First-principles data

[rev-vdW-DF2] CH3C on Ir(111), periodic surface cell of 1.03 square nanometres: work function Φ at 4.8 nm⁻² = 4.08 eV, mean atoms-in-molecules (Bader) net charge per adsorbate at 4.8 per square nanometre = -0.25 e, work function Φ at 5.8 nm⁻² = 3.91 eV, mean atoms-in-molecules (Bader) net charge per adsorbate at 5.8 per square nanometre = -0.26 e, work function Φ at 6.8 nm⁻² = 3.74 eV, mean atoms-in-molecules (Bader) net charge per adsorbate at 6.8 per square nanometre = -0.26 e
[rev-vdW-DF2] CHC adlayer on the N-terminated ε-TaN(10-11) surface, periodic surface cell of 1.12 square nanometres (remark: at best metastable in rev-vdW-DF2): work function Φ at 8.9 nm⁻² = 4.21 eV, mean atoms-in-molecules (Bader) net charge per adsorbate at 8.9 per square nanometre = -0.50 e, work function Φ at 10.7 nm⁻² = 3.94 eV, mean atoms-in-molecules (Bader) net charge per adsorbate at 10.7 per square nanometre = -0.39 e
[PBEsol on rescaled r2SCAN geometries] cubic AlRu (Pm-3m), freestanding nanowire (growth direction [111], diameter 0.57 nm), Al5Ru5 per period, 10 atoms in total (remark: this method missed its lab check on elements' work functions): electron work function = 4.47 eV
[RPBE//r2SCAN+rVV10] clean Mo(100) surface after uptake of 2.5 F atoms/nm², in-plane supercell area: 0.79 nm2 (remark: a rebuilt layer, which a real surface needn't reach; r2SCAN+rVV10 missed its lab check on level shifts; r2SCAN+rVV10's magnetism here may be an artefact): E_vac − EF = 4.17 eV, ΔΦ relative to the unmodified surface = 0.27 eV
[rev-vdW-DF2] an adlayer of atomic O on Ru(10-15), 1.35 nm² cell: work function Φ at 8.9 nm⁻² = 6.38 eV, mean atoms-in-molecules (Bader) net charge per adsorbate at 8.9 per square nanometre = -0.78 e, work function Φ at 11.8 nm⁻² = 6.55 eV, mean atoms-in-molecules (Bader) net charge per adsorbate at 11.8 per square nanometre = -0.77 e, work function Φ at 13.3 nm⁻² = 6.83 eV, mean atoms-in-molecules (Bader) net charge per adsorbate at 13.3 per square nanometre = -0.75 e
[rev-vdW-DF2] NH2 adsorbed on IrSi(011) with Si termination (axes b < a < c), periodic surface cell of 1.57 square nanometres (remark: the surface itself rearranges; at best metastable in rev-vdW-DF2): work function Φ at 15.3 nm⁻² = 2.58 eV, mean atoms-in-molecules (Bader) net charge per adsorbate at 15.3 per square nanometre = -0.60 e
[rev-vdW-DF2] EtCp adlayer on Al/Ni-terminated NiAl(110), periodic surface cell of 1.64 square nanometres (remark: lies above a mixture of thinner and denser layers in rev-vdW-DF2): work function Φ at 3.0 nm⁻² = 3.74 eV, mean atoms-in-molecules (Bader) net charge per adsorbate at 3.0 per square nanometre = -0.76 e
[RPBE on rescaled r2SCAN geometries] Ag (Fm-3m), free-standing 0.77 nm diameter [111] nanowire, 19 atoms per repeat (remark: this method missed its lab check on elements' work functions): electron work function = 4.08 eV
[r2SCAN] cubic Au (Fm-3m), freestanding 1.24-nm-thick (100)-oriented thin film, number of atomic layers N = 6 (remark: this method missed its lab check on elements' work functions): electron work function = 5.09 eV
[rev-vdW-DF2] CN overlayer on ScSi(010) (mixed Sc/Si termination, c < a < b), periodic surface cell of 1.16 square nanometres (remark: the surface itself rearranges; may be far too high, as forms that rebuild the surface were set aside): work function Φ at 8.6 nm⁻² = 6.32 eV, mean atoms-in-molecules (Bader) net charge per adsorbate at 8.6 per square nanometre = -0.96 e, work function Φ at 9.5 nm⁻² = 6.68 eV, mean atoms-in-molecules (Bader) net charge per adsorbate at 9.5 per square nanometre = -0.91 e, work function Φ at 10.3 nm⁻² = 6.70 eV, mean atoms-in-molecules (Bader) net charge per adsorbate at 10.3 per square nanometre = -0.96 e
[rev-vdW-DF2] H-covered tetragonal WSi2(112) surface with Si termination (atomic H adlayer), periodic surface cell of 1.24 square nanometres: work function Φ at 0.8 nm⁻² = 4.63 eV, mean atoms-in-molecules (Bader) net charge per adsorbate at 0.8 per square nanometre = -0.62 e, work function Φ at 2.4 nm⁻² = 4.68 eV, mean atoms-in-molecules (Bader) net charge per adsorbate at 2.4 per square nanometre = -0.62 e, work function Φ at 4.8 nm⁻² = 4.77 eV, mean atoms-in-molecules (Bader) net charge per adsorbate at 4.8 per square nanometre = -0.57 e
[RPBE//r2SCAN+rVV10] clean Pt(111) surface after uptake of 7.5 Br atoms/nm², in-plane supercell area: 0.80 nm2 (remark: a rebuilt layer, which a real surface needn't reach; r2SCAN+rVV10 missed its lab check on level shifts; r2SCAN+rVV10's magnetism here may be an artefact): E_vac − EF = 5.23 eV, ΔΦ relative to the unmodified surface = -0.27 eV